Calculated properties

Crystal; Space group; Case; Theory; Result
Pt5Ag3; No. 38; under biaxial strain of +1% in the (001) plane; r2SCAN; "lattice constant a 2.802 Å; lattice constant b 16.30 Å; lattice constant c 5.614 Å; density 16.82 g/cm³; mean distance to the nearest neighbour 2.748 Å; shortest distance from Ag to its first shell of neighbours 2.711 Å"
Fe5Mn3; No. 139; -; r2SCAN; volume 11.8 Å³/atom
RbTe; No. 189; 0.5 GPa; GLLB-SC; theoretical band gap 1.36 eV
Y3CoZn2; P4/mmm; at 2 GPa; r2SCAN; "spin polarisation near the Fermi level -7.59 %; largest spin moment on one atom 1.500 μB"